Simulation summary

Ca3Pb in #221 by PET-OMAD-S (machine-learned potential) (remark: doubtful: the cell and its end members may not have kept one structure) => enthalpy of mixing ΔH_mix with respect to pure Fm-3m calcium and Fm-3m lead -417.0 meV atom⁻¹
CaPb3 in #221 by DFT-r2SCAN (remark: doubtful: it includes the strain energy of another functional's geometry) => enthalpy of mixing ΔH_mix with respect to pure Fm-3m calcium and Fm-3m lead -399.1 meV atom⁻¹